First-principles data

SrLaMgNbO6 [Pc], (11-3) surface
functional: r2SCAN
surface energy: 1.32 J/m²

SrAs2P [P-1]
functional: r2SCAN
cell volume per atom: 24.4 A^3/atom

Al₆C₃N₂ [R3̄m, no. 166], (0001) surface
functional: r2SCAN
surface energy: 0.94 J/m²

discandium trisulfide (Sc₂S₃) [Fddd, no. 70]
functional: r2SCAN
cell volume per atom: 21.4 A^3/atom

KAgSe [P4/nmm, no. 129]
functional: r2SCAN+rVV10
incompressibility: 34 GPa

monoclinic hafnium molybdate [C2/c, no. 15]
functional: HSE06
lattice thermal conductivity along the most conductive direction at 300 K from the Boltzmann transport equation with HSE06: 3.03 W/m·K

CsCl-type OsAl
functional: Ziman's formula (on r2SCAN's electron-phonon coupling, with PBEsol's spin-orbit correction)
d ln ρe-ph/dT at T = 300 K (r2SCAN, SOC-corrected where applicable): 0.363 % per K

BaCdO₂ [Pnma, no. 62]
functional: r2SCAN+rVV10
incompressibility: 99 GPa